Calculated properties

BiTiBaNaO₆ (F-43m), at 12 GPa | r2SCAN0 | calculated band gap: 3.86 eV
Ni₃Co₃Fe₂ (P-4m2), biaxial ε_∥ = +1%, (001) plane | r2SCAN | total magnetic moment per atom: 1.58 Bohr magnetons per atom
GaCuSe₂ (I4₁/amd) | PBE | density of states within about 0.2 eV of the Fermi energy: 0.401 states/eV per atom | E − E(I-42d): 227.7 meV atom⁻¹
LaLuO3 (R-3c) | PBE | mean atomic volume: 14.8 Å³ per atom
T2-MgAl2C2 (P-3m1), +2.4% biaxial strain in the (0001) plane | PBE | directional harmonic mean hole mass ⟨1/m_h*⟩⁻¹: 0.632 m₀ | E_strain: 15.57 meV atom⁻¹ | half-trace of the in-plane stress tensor (compression negative): 8.394 GPa
ZnGa (P-6m2), in the CdZn lattice | PBEsol | average nearest-neighbor distance: 2.919 Å | avg. NN distance at the Ga site (12 neighbors): 2.924 Å
Al₇GaN₈ (Pmm2), [001] axis strained uniaxially by +1% | PBEsol | first-shell Ga bond distance (max.): 1.948 Å | average Poisson strain: -0.350 %
Zn₃MgTe₄ (Pmm2) | PBE (remark: doubtful) | total (electronic + ionic) dielectric constant: 11.0
AuAsPF (P3m1), in the AuSbPF lattice | PBE+D3(BJ) | density of states within about 0.2 eV of the Fermi energy: 0.643 states/eV per atom | ⟨v_F⟩: 3.306 10⁵ m/s
CrHfBa₂O₆ (P4/mmm) | SevenNet-l3i5 (machine-learned potential) | mean atomic volume: 13.9 Å³ per atom
SiGe (Imm2) | LDA | mean atomic volume: 20.6 Å³ per atom
SnPbNa₂ (P6₃/mmc) | PET-OMat-S (machine-learned potential) | min. optical phonon freq. at Γ (imag. as negative): -32.43 cm-1